crystal  system  functional  shortest distance from the molecule's O to the sheet's H [Å]  N-O bond length in the molecule [Å]  largest displacement of an atom of the sheet [Å]  net spin moment [μB]
one NO molecule on free-standing monolayer h-BN with a triangular nine-atom hole (six B and three N) whose 9 rim atoms each carry one H  in its physisorption well on the way out  r2SCAN+rVV10  2.65  1.161  0.07  1